Calculated properties

We ran LAK on r2SCAN geometries on a Zn atom (bonded to 4 O; 3.30 Å from the defect) (the lower in coupling of 2 such) at an O vacancy holding one H (charge -1; as H on metal; the missing O was bonded to 1 Ga and 3 Zn; nearest metals Ga at 1.6 Å, Zn at 1.7 Å, Zn at 2.1 Å, Zn at 2.2 Å and Zn at 3.0 Å) in amorphous gallium-zinc oxide (1:5 Ga:Zn) (remark: such values missed their lab check; a learned potential made the glass; it may ionize in a larger cell; metals trap two of the electrons, and in HSE06 such forms are almost never as stable as charge +1) and found that its quadrupole coupling C_Q of ⁶⁷Zn is -18.6 MHz.